Computed values

compound; method; interface energy [J m-2]
VPd3/diamond (110) Schottky contact; r2SCAN meta-GGA; 3.99
Nb5Si3 on Si(001), with segregated Ge; r2SCAN meta-GGA; 1.55
TiNi/β-Ga2O3 (-201) Schottky contact; r2SCAN meta-GGA; -1.58
Sc5Si3/Si (110) Schottky contact, with O segregated at the interface; r2SCAN meta-GGA; -1.05